DFT results

crystal & symmetry & system & functional & result \\
\hline
In3As5F12 & P63mc & - & r2SCAN+rVV10 & atomic volume 18.0 Å³ per atom \\
Zn2Sb2O7 & Fd-3m & no spin & r²SCAN & ΔH_f -1.47 eV/atom \\